| formula | system | functional | remark | result |
|---|---|---|---|---|
| aqueous equilibrium [In(C10H12N2O8)(H2O)2]⁻ ⇌ [In(C10H12N2O8)(OH)]²⁻ + H2O + H⁺ | ligand, in any protonation state: ethylenediaminetetraacetate | PBE0-D3(BJ)/SMD//B3LYP-D4 with no outer waters and a literature proton hydration energy | the same calculation in ωB97M-V/SMD missed its lab check; the method's mean absolute error on like measurements is 4.1 log units | pKa (25 °C) 7.8 |
| dissociation of H2SO3 into H⁺ and HSO3⁻ in aqueous solution | ligand, in any protonation state: sulfite | r2SCAN-D4/SMD//B3LYP-D4 with no outer waters and a literature proton hydration energy | the same calculation in ωB97M-V/SMD missed its lab check; the method's mean absolute error on like measurements is 3.4 log units | pKa (25 °C) -2.0 |
| aqueous equilibrium [Bi(NH3)(H2O)7]³⁺ ⇌ [Bi(NH3)(OH)(H2O)5]²⁺ + H2O + H⁺ | - | ωB97M-V/SMD//B3LYP-D4 with no outer waters and a literature proton hydration energy | this method missed its lab check; the method's mean absolute error on like measurements is 4.1 log units | pKa (25 °C) -3.0; standard Gibbs free energy change for the reaction at 25 °C -17.1 kJ mol⁻¹ |
| dissociation of aqueous [Fe(C4H5O6)(H2O)4]²⁺ into [Fe(C4H4O6)(H2O)4]⁺ and H⁺ | ligand, in any protonation state: L-tartrate | PBE0-D3(BJ)/SMD//B3LYP-D4 with 12 explicit outer waters | the same calculation in ωB97M-V/SMD missed its lab check; the method's mean absolute error on like measurements is 2.2 log units | pKa (25 °C) 0.9 |
| [Co(C6H5O2)(H2O)4]⁺(aq) = [Co(C6H4O2)(H2O)4](aq) + H⁺(aq) | ligand, in any protonation state: catecholate | ωB97M-V/SMD//B3LYP-D4 with no outer waters and a literature proton hydration energy | this method missed its lab check; the method's mean absolute error on like measurements is 4.1 log units | pKa (25 °C) 6.1; standard Gibbs free energy change for the reaction at 25 °C 34.6 kJ mol⁻¹ |
| dissociation of aqueous [NbO(OH)(H2O)4]²⁺ into [NbO(OH)2(H2O)3]⁺ and H⁺ | - | ωB97M-V/SMD//B3LYP-D4 with no outer waters and a literature proton hydration energy | this method missed its lab check; the method's mean absolute error on like measurements is 4.1 log units | pKa (25 °C) -10.2; standard Gibbs free energy change for the reaction at 25 °C -57.9 kJ mol⁻¹ |
| the aqueous equilibrium C4H6NO4⁻ ⇌ C4H5NO4²⁻ + H⁺ | ligand, in any protonation state: L-aspartate | ωB97M-V/SMD//B3LYP-D4 with 12 explicit outer waters plus a DLPNO-CCSD(T) correction found without them | the method's mean absolute error on like measurements is 1.0 log units | pKa (25 °C) 9.5 |
| reaction C3H5N2⁺(aq) ⇌ C3H4N2(aq) + H⁺(aq) | ligand, in any protonation state: imidazole | r2SCAN-D4/SMD//B3LYP-D4 with no outer waters and a literature proton hydration energy | the same calculation in ωB97M-V/SMD missed its lab check; the method's mean absolute error on like measurements is 3.4 log units | pKa (25 °C) 5.9 |
| the aqueous equilibrium [As(OH)2(H2O)]⁺ ⇌ [As(OH)3] + H⁺ | - | PBE0-D3(BJ)/SMD//B3LYP-D4 with no outer waters and a literature proton hydration energy | the same calculation in ωB97M-V/SMD missed its lab check; the method's mean absolute error on like measurements is 4.1 log units | pKa (25 °C) -8.5 |
| the aqueous equilibrium [Zn(C6H5N3)(H2O)5]²⁺ ⇌ [Zn(C6H4N3)(H2O)5]⁺ + H⁺ | ligand, in any protonation state: benzotriazole | ωB97M-V/SMD//B3LYP-D4 with 12 explicit outer waters | this method missed its lab check; the method's mean absolute error on like measurements is 1.6 log units | pKa (25 °C) 4.2; standard Gibbs free energy change for the reaction at 25 °C 24.0 kJ mol⁻¹ |
| acid dissociation [Cu(C3H3O4)(H2O)2] ⇌ [Cu(C3H2O4)(H2O)2]⁻ + H⁺ in water | ligand, in any protonation state: malonate | r2SCAN-D4/SMD//B3LYP-D4 with no outer waters and a literature proton hydration energy | the same calculation in ωB97M-V/SMD missed its lab check; the method's mean absolute error on like measurements is 4.0 log units | pKa (25 °C) 8.9 |
| deprotonation of aqueous [MoO2(H3SiO4)(OH)(H2O)2] to give [MoO3(H3SiO4)]⁻, 2 H2O and H⁺ | ligand, in any protonation state: silicate | ωB97M-V/SMD//B3LYP-D4 with no outer waters and a literature proton hydration energy | this method missed its lab check; the method's mean absolute error on like measurements is 4.1 log units | pKa (25 °C) -4.1; standard Gibbs free energy change for the reaction at 25 °C -23.2 kJ mol⁻¹ |
| acid dissociation [ZrCl(OH)3(H2O)2] ⇌ [ZrCl(OH)4(H2O)]⁻ + H⁺ in water | - | ωB97M-V/SMD//B3LYP-D4 with 12 explicit outer waters | this method missed its lab check; the method's mean absolute error on like measurements is 1.6 log units; a species may have a lower form | pKa (25 °C) 6.1; standard Gibbs free energy change for the reaction at 25 °C 34.8 kJ mol⁻¹ |
| aqueous equilibrium [Fe(C2H7NO)(H2O)5]³⁺ ⇌ [Fe(C2H6NO)(H2O)4]²⁺ + H2O + H⁺ | ligand, in any protonation state: ethanolamine | r2SCAN-D4/SMD//B3LYP-D4 with no outer waters and a literature proton hydration energy | the same calculation in ωB97M-V/SMD missed its lab check; the method's mean absolute error on like measurements is 4.0 log units | pKa (25 °C) -1.2 |
| [AuCl2(H2O)2]⁺(aq) = [AuCl2(OH)(H2O)](aq) + H⁺(aq) | - | ωB97M-V/C-PCM//B3LYP-D4 with no outer waters and a literature proton hydration energy | the same calculation in ωB97M-V/SMD missed its lab check | pKa (25 °C) -12.5 |
| the aqueous equilibrium [CoCl4(H2O)2]⁻ ⇌ [CoCl4(OH)]²⁻ + H2O + H⁺ | - | PBE0-D3(BJ)/SMD//B3LYP-D4 with no outer waters and a literature proton hydration energy | the same calculation in ωB97M-V/SMD missed its lab check; the method's mean absolute error on like measurements is 4.1 log units; a closed shell was kept, though an open one is lower; a structure keeps a stray imaginary mode | pKa (25 °C) 0.5 |